| crystal | case | method | remark | result |
|---|---|---|---|---|
| am-InGaZnO4 with a surface OH concentration of 6.9 per nm² | Zn atom (bonded to 2 O of the surface) of the adsorbed product of the step O-H* + O-ZnEt* → (O)2Zn* + C2H6 (earlier: ZnEt2 binds at O-H and loses Et as C2H6), coverage 0.86 × 10¹⁴ cm⁻² | HSE06 ΔSCF on r²SCAN+rVV10 geometries | not checked against measurements; one small patch, and a learned potential made the glass; the surface is metastable, as it has a lower form; the product may have lower forms | core-level Zn 2p3/2 binding-energy shift (relative to Zn bonded to 2 C in gaseous ZnEt2) -0.57 eV |
| hydroxylated wz-ZnO(0001) (5.6 μ-OH nm⁻²) | surface Zn atom (bonded to 5 O; 1.1 Å below the surface's top heavy atom; one of 6 alike) | PBEsol ΔSCF on r²SCAN+rVV10 geometries | the slab has an unscreened polarization field; the slab's own field lowers the top's lines by roughly 0.2 eV against the substrate's | Zn 2p3/2 binding energy shift relative to the substrate peak 0.35 eV |